Computed values

revTPSS predicts that VWN2 (P-62m) (remark: doubtful: it includes the strain energy of another functional's geometry) has a WN–VN mixing energy (P-6m2 endmembers as reference) of -91.69 meV atom⁻¹.

HSE06 gives V5WN6 (P-62m) (remark: doubtful: it includes the strain energy of another functional's geometry) a WN–VN mixing energy (P-6m2 endmembers as reference) of -71.55 meV atom⁻¹.